Simulation summary

r2SCAN meta-GGA predicts that Zn-Hf co-doped wurtzite AlN with 8.33% Zn and 8.33% Hf on the cation sites ((0001) film at -2% biaxial strain, one quasi-random Al40Zn4Hf4N48 cell, single domain) (remark: the same calculation in r2SCAN+rVV10 missed its lab check) has a piezoelectric constant d33,f of a clamped film (along its normal) of 3.60 pm/V.
r2SCAN-D4//ωB97X-D3(BJ) gives the gas-phase dissociative ionization e⁻ + GaH2(OMe) → GaH2⁺ + OCH3 + 2 e⁻ (remark: not checked against measurements) a thermochemical threshold energy at 0 K of 10.96 eV.
r2SCAN meta-GGA predicts that a F–vacancy defect pair (F_O–V_Si) in alpha-quartz SiO2 (charge +1, C1 symmetry, local vibrational mode: the highest of 2 found about its light atoms, an asymmetric O-O-Si stretch, in a phonon gap) (remark: further local modes may be missing) has a share of the mode's kinetic energy (on the defect's O) of 0.38, a share of the mode's kinetic energy (on an O 1.42 Å from the defect's O) of 0.29, a share of the mode's kinetic energy (on a nearby O) of 0.18, a share of the mode's kinetic energy (on a Si 1.67 Å from the defect's O) of 0.04 and an angle of the motion from the c axis (for the defect's O) of 90 degrees.
LAK on r2SCAN geometries predicts that an O atom (bonded to 2 In, 1 Ga and 1 Zn; to 1 In, 1 Ga and 1 Zn without the defect; 2.98 Å from the defect) at an O vacancy (charge +2; the missing O was bonded to 1 In and 1 Ga; nearest metals In at 2.4 Å, Ga at 2.5 Å, In at 3.0 Å, Ga at 3.3 Å and Zn at 3.3 Å) in low-density amorphous InGaZnO4 (4.75 g/cm³) (remark: such values missed their lab check; a learned potential made the glass; includes a lasting rearrangement of the glass) has a quadrupole coupling C_Q of ¹⁷O of -2.15 MHz.